Calculated properties

Task: estimate the DFT-r2SCAN result for TiSSe$_4$O$_{12}$ in P$\bar{1}$, No. 2.
Answer: E$_{form}$ -1.1 eV per atom

Q: What does DFT-HSE06 give for InSnP in I4mm (remark: doubtful: it includes the strain energy of another functional's geometry)?
A: The E$_{form}$ is 0.2 eV per atom.